Compound  Space group  System  Method  Refractive index at 589 nm including spin-orbit coupling (for photon energies below the direct gap)  Birefringence at 589 nm (if below the direct band gap, with SOC)
HgAsO$_3$  P-31m  gap: HSE06, wavelength: 589, thickness: 500  r2SCAN with spin-orbit coupling, by independent particles and with the shift to HSE06's gap, at 589 nm  2.09  0.338